First-principles data

With r²SCAN, we obtain for ScAg4 [I4/m] (r2SCAN structure) a product ρλ of resistivity and mean free path (constant mean free path, along a) of 16.6 ×10⁻¹⁶ Ω m², a product ρλ of resistivity and mean free path (constant mean free path, along c) of 15.4 ×10⁻¹⁶ Ω m² and a product ρλ of resistivity and mean free path (constant mean free path, from the conductivity's mean over directions) of 16.2 ×10⁻¹⁶ Ω m². Calculations on NbRh [Pmma] with TASK (remark: not checked against measurements; the lattice has imaginary phonons at 295 K in one or more functionals) yield a product ρλ of resistivity and mean free path (constant mean free path, along a) of 11.7 ×10⁻¹⁶ Ω m², a product ρλ of resistivity and mean free path (constant mean free path, along b) of 6.67 ×10⁻¹⁶ Ω m², a product ρλ of resistivity and mean free path (constant mean free path, along c) of 7.46 ×10⁻¹⁶ Ω m² and a product ρλ of resistivity and mean free path (constant mean free path, averaged over directions) of 8.12 ×10⁻¹⁶ Ω m². With HSE06, we obtain for NiLuBC [P4/nmm] (relaxed using the r2SCAN functional) a product ρλ of resistivity and mean free path (constant mean free path, along a) of 23.8 ×10⁻¹⁶ Ω m², a product ρλ of resistivity and mean free path (constant mean free path, along c) of 22.2 ×10⁻¹⁶ Ω m² and a product ρλ of resistivity and mean free path (constant mean free path, from the conductivity's mean over directions) of 23.2 ×10⁻¹⁶ Ω m². Calculations on Nb2SnC MAX phase [P63/mmc] with r²SCAN (remark: not checked against measurements) yield a product ρλ of resistivity and mean free path (constant mean free path, along a) of 9.78 ×10⁻¹⁶ Ω m², a product ρλ of resistivity and mean free path (constant mean free path, along c) of 18.1 ×10⁻¹⁶ Ω m² and a product ρλ of resistivity and mean free path (constant mean free path, averaged over directions) of 11.5 ×10⁻¹⁶ Ω m².